Calculated properties

| Crystal | Space group | Case | Method | Remark | Result |
|---|---|---|---|---|---|
| reactant complex of the gas-phase abstraction Nb((CH3)3CN)(N(CH3)2)3 + CH3 → Nb(CH3C(CH2)(CH3)N)(N(CH3)2)3 + CH4 | - | multiplicity = 2 | ωB97M-V//ωB97X-D3(BJ) | not checked against measurements | enthalpy minus the summed enthalpies of the isolated reactants, all at 298 K -4.0 kJ/mol |
| H* + BF* → B* + HF* on Rh(100) | - | - | harmonic transition-state theory on r2SCAN+rVV10//rev-vdW-DF2 | the same calculation in rev-vdW-DF2 missed its lab check on barriers | log10 of the forward rate coefficient in s⁻¹ per surface site at 200 °C, for unit coverages of the reactants -9.6; log10 of the forward rate coefficient in s⁻¹ per surface site at 300 °C, for unit coverages of the reactants -5.7; log10 of the forward rate coefficient in s⁻¹ per surface site at 400 °C, for unit coverages of the reactants -2.9; lg(k_rev/s⁻¹) at 300 °C, site-normalised, unit coverages 5.8 |
| an In dangling bond (backed by two P and one O) with Si in place of the In near the interface of Al2O3 on In-terminated InP(001) | - | 0.4 Å into the InP from interface 1, the upper cation-terminated (001) face of InP against Al2O3 | HSE06 | one site in one model; this method missed its lab check | A_iso(29Si) of the atom with the highest spin population, q = -1 -167.6 MHz |
| amorphous Ga2O3 | - | H atom (neighbours Ga at 1.55 Å (which has 4 O), Ga at 1.95 Å (3 O); nearest O at 2.54 and 2.55 Å) at an O vacancy holding one H (charge -1; as H on metal; the missing O was bonded to 3 Ga; nearest metals Ga at 1.5 Å, Ga at 1.8 Å, Ga at 2.2 Å, Ga at 3.3 Å and Ga at 3.4 Å) | HSE06 on r2SCAN geometries | such values missed their lab check, which had only other elements; a learned potential made the glass; metals trap two of the electrons | C_Q(²H) 0.086 MHz; quadrupolar asymmetry 0.20 |
| aqueous oxidation of the Si-H bond of Si-H on the dimer of a nine-atom cage cut from Si(100) and capped with H (a cluster model of silicon) by H2O2 with HF | - | 3 more explicit waters, c(etchant) = 1 mol/L, etchant preassembled, oxidation in one step | ωB97M-V/C-PCM//B3LYP-D4 | this method missed its lab check | largest free energy barrier at 25 °C measured from the reactants or any preceding minimum 145.4 kJ/mol; per-bond log10 TST rate (rate in s⁻¹) for 1 M preassociated etchant at T = 25 °C -12.7 |
| gaseous Cu(OH)(dmap) | - | name: (1-dimethylamino-2-propoxo)(hydroxo)copper | G0W0@ωB97X-D3(BJ)//ωB97X-D3(BJ) | not checked against measurements | IE of occupied level 31, numbered from the top with degenerate levels merged 14.9 eV; IE of occupied level 32, numbered from the top with degenerate levels merged 15.1 eV; IE of occupied level 33, numbered from the top with degenerate levels merged 15.4 eV; IE of occupied level 34, numbered from the top with degenerate levels merged 15.7 eV; IE of occupied level 35, numbered from the top with degenerate levels merged 15.7 eV; IE of occupied level 36, numbered from the top with degenerate levels merged 16.5 eV |
| adsorbate-free AlN(10-10) | - | reaction Si2H6(g) → SiH3* + SiH3* (dissociative adsorption; SiH3 goes to the N atom and SiH3 to the Al atom) at two bonded surface atoms (bare Al and bare N), in-plane supercell area of 1.23 nm² | HSE06-D3(BJ)//r2SCAN+rVV10 | not checked against measurements; other bonds change too | reaction energy relative to the separated reactants -3.08 eV |
| sapphire (Al₂O₃) | - | Cl_O-Si_Al associate, charge +1, spin 1/2, about C1 symmetry, nucleus: O with 1 Si at 1.72 Å and 3 Al at 1.89 to 2.15 Å, 1.72 Å from the atom with the most spin | r2SCAN on HSE06 geometries | this charge is never the stable one; the sign means little, as η is near 1 | ¹⁷O quadrupolar coupling constant CQ -2.99 MHz |
| cubic La₂O₃ | - | Hf_La center, 8a site, CN = 6 (O), d_avg = 2.45 Å | r²SCAN | - | closest hafnium–oxygen distance, charge state +1 2.14 Å; displacement of Hf from the lattice site in charge state +1 0.00 Å |
| amorphous Ga-Zn mixed oxide with a molar Ga-to-Zn ratio of 1:2 | - | O atom (bonded to 1 Ga and 3 Zn at 1.84 to 2.14 Å), quenched structure 4, no defects | r²SCAN | such values missed their lab check; a learned potential made the glass | ¹⁷O NMR quadrupolar coupling parameter C_Q -1.55 MHz; quadrupolar asymmetry 0.15 |
| reaction Mo(N(CH3)2)4* → Mo(N(CH3)2)3* + N(CH3)2* on Si-terminated tetragonal MoSi2(112) precovered with 4.8 H per nm² | - | in-plane cell area 1.65 nm² | harmonic transition-state theory on rev-vdW-DF2 | this method missed its lab check on clean surfaces' barriers; the saddle has no imaginary mode on a rigid slab; the surface itself rearranges; may be too fast, as any rise to the separated fragments isn't counted | log10(k1/s⁻¹), forward step, T = 200 °C 9.3; log10(k1/s⁻¹), forward step, T = 300 °C 10.1; log10(k1/s⁻¹), forward step, T = 400 °C 10.6 |
| amorphous In-Ga-Zn oxide (In:Ga:Zn = 2:1:1) | - | O atom (bonded to 2 In and 1 Ga; 3.34 Å from the defect) at an O vacancy (charge +2; the missing O was bonded to 1 In and 2 Ga; nearest metals Ga at 1.7 Å, Ga at 2.2 Å, In at 2.3 Å, Zn at 3.1 Å and In at 3.3 Å) | r²SCAN | not checked against measurements; a learned potential made the glass; includes a lasting rearrangement of the glass; without the cell's charged background, about 0.2 eV higher per unit of positive charge; with the core hole its sign may differ | initial-state ΔBE(O 1s) vs. the O mean in the defect-free film -0.22 eV; initial-state oxygen 1s core-electron binding energy minus that of the same atom without the defect 0.05 eV |
| aqueous cleavage of the Si-H bond of Si-H at a corner of a ten-atom cage cut from silicon and capped with H, as on a (111) face (a cluster model of silicon) by HF with H3O⁺ | - | 3 extra explicit H2O, [preassociated etchant] = 1 M, direct route, no adduct | LC-ωPBE-D3(BJ)/SMD//B3LYP-D4 | this method missed its lab check | ΔGRC relative to isolated reactants (T = 25 °C) 29.3 kJ/mol; ΔGTS relative to the free reactants at 25 °C (Si–F formed, Si–H broken, H transferred) 152.0 kJ/mol; free energy of the product complex with respect to the isolated reactants at 25 °C -27.1 kJ/mol |
| ordered Ga₀.₅Al₀.₅Sb | No. 115 | Pt_Al center, atomically ordered alloy | r2SCAN+rVV10 with HSE06 band edges | a further charge may be stable | most positive thermodynamically stable charge state 0.00 e |
| α-cristobalite SiO₂(101) with a single-silanol density of 4.9 nm⁻² | - | band of the symmetric C-H stretch of CH2 bonded to two C (2 modes per cell) at the reacting site after the step O-H* + SiMe3(NC4H8) → O-SiMe2(NC4H8)* + CH4, in-plane cell area of 1.6 nm² | rev-vdW-DF2 | such values missed their lab check in r2SCAN+rVV10; the product may have lower forms | intensity-weighted band center in the harmonic approximation 2973 cm⁻¹ |
| reaction Co(tmeda)Cl2* → Co(tmeda)Cl* + Cl* on Si-terminated CoSi2(111) precovered with 2.7 N(CH3)2 per nm² | - | 1.49 nm² cell, tmeda: tetramethylethylenediamine | r2SCAN+rVV10//rev-vdW-DF2 | the same calculation in rev-vdW-DF2 missed its lab check on clean surfaces' barriers; a bond is so stretched that an adsorbate may be little more than its pieces; includes a transfer of charge that depends on the cell, and is probably overstated; only an estimate, as no saddle converged | intrinsic activation energy of the surface step, from the adsorbed reactant 0.24 eV |